Computed values

crystal  symmetry  method  calculated energy band gap [eV]  observed
CuInSe2  R3m  DFT-r2SCAN  0.0  CuInSe2 (chalcopyrite, I-42d): band gap 1.0 eV (298 K)